First-principles data

- freestanding Hf0.5Zr0.5O2 membrane with (101) faces and 5 cation layers, derived from the centrosymmetric Pbcn polymorph, indexed on a 4.9 × 5.7 × 5.2 Å cell, Hf and Zr in alternate planes, bare: HSE06 on r2SCAN+rVV10 geometries (remark: this method missed its lab check; it may have no barrier to the lower form; only metastable; the k-mesh can miss a band edge) IP (bulk VBM, higher-vacuum-level side) 7.63 eV, ionization energy (IE) from the bulk VBM to the lower of the two faces' vacuum levels 7.24 eV
- amorphous InGaZnO_x (In/Ga/Zn molar ratio 4/2/3), O atom (bonded to 2 In and 1 Ga; 3.60 Å from the defect) at an O vacancy holding one H (charge -1; as H on metal; the missing O was bonded to 1 In, 1 Ga and 2 Zn; nearest metals Zn at 1.6 Å, In at 2.0 Å, In at 2.2 Å, Zn at 2.3 Å and Ga at 3.0 Å): HSE06 on r2SCAN geometries (remark: such values missed their lab check; a learned potential made the glass; it may ionize in a larger cell; metals trap two of the electrons, and in HSE06 such forms are almost never as stable as charge +1; the sign means little, as η is near 1) ¹⁷O quadrupolar coupling constant C_Q 5.29 MHz
- the aqueous oxidation of the Si-H bond of Si(GeH3)3-H (a cluster model of SiGe) by HO2⁻, 3 further explicit waters, etchant at 1 mol/L, multistep oxidation: ωB97M-V/SMD//B3LYP-D4 (remark: this method missed its lab check) Gibbs free energy of the reactant complex relative to the separated reactants at 25 °C 18.4 kJ/mol, Gibbs free energy of the first transition state (Si-O bond formation) relative to the separated reactants at 25 °C 35.6 kJ/mol, relative Gibbs energy of the intermediate adduct (25 °C, separated reactants taken as zero) 17.2 kJ/mol, free energy of the product complex with respect to the isolated reactants at 25 °C -409.2 kJ/mol
- monoclinic (P21/c) ZrO2 with S on 3.12% of the anion sites, stress-free, Zr32O62S2 cell: r2SCAN+rVV10 (remark: not checked against measurements) average high-frequency dielectric constant ε_∞ 5.16
- AlMe2(OiPr) adsorbed on bare Cu(111), coverage 0.67 per nm², intact: rev-vdW-DF2 (remark: the same calculation in r2SCAN+rVV10 missed its lab check; counts from the monomer, though the vapour can be largely dimers) binding energy to the surface (negative if bound) -1.18 eV
- the gas-phase reaction [BPh3]2 → 2 BPh3: PBE0-D3(BJ) (remark: not checked against measurements; the dimer is a loose pair) ΔH_diss at 298 K 56.3 kJ/mol, ΔS(298 K, 1 bar) for the reaction 200 J/(mol K)
- bond-breaking step NH3* → NH2* + H* on oxygen-precovered molybdenum (110), 10.7 O nm⁻², 1.12 nm² cell: harmonic transition-state theory on RPBE//rev-vdW-DF2 (remark: the layer has a lower arrangement that the search missed; the barrier may be too high, as the path starts above the reactants' lowest state; any barrier to entering the layer is left out) log10 of the unblocked reaction probability per gas-surface encounter at 300 °C (no blocking by the layer) -8.2
- the gas-phase reaction Hf(OiPr)4 → HfH(OiPr)3 + Me2CO: r2SCAN-D4//PBE0-D3(BJ) (remark: not checked against measurements) reaction enthalpy change, ΔH_rxn (298 K) 209.4 kJ/mol
- bare TiN(100), C atom (bonded to 3 H and N; one of 8 alike) of intact adsorbed Hf(NMe2)4, coverage 0.86 per nm²: RPBE ΔSCF on r2SCAN+rVV10 geometries (remark: its lab check passed, but had no case like this; the hole is probably overscreened in this small cell) binding energy E_b of the carbon 1s level with respect to the Fermi energy after calibration to one experimental line 286.55 eV
- gas-phase reaction SbMe2(NH2) → SbMe2 + NH2: ωB97M-V//PBE0-D3(BJ) (remark: not checked against measurements) DH_298 (bond dissociation enthalpy) 275.4 kJ/mol, Δ_rG (298 K, 1 bar) 231 kJ/mol, Δ_rG (500 K, 1 bar) 200 kJ/mol, Δ_rG (700 K, 1 bar) 171 kJ/mol
- STO (SrTiO3) [Pm-3m], cubic perovskite structure, in tension along [100], other stresses relaxed: DFT-r2SCAN (remark: in r2SCAN the structure is unstable, or nearly so, even before it's strained) transverse strain ε_⊥ orthogonal to [010] and the load under an applied tensile strain of 30% -4.0 %
- electron-induced dipolar dissociation of gaseous Ta(O)H into H⁻ and TaO⁺: PBE0-D3(BJ)//ωB97X-D3(BJ) (remark: not checked against measurements; a ground state's spin is unsure) thermochemical threshold at 0 K 9.88 eV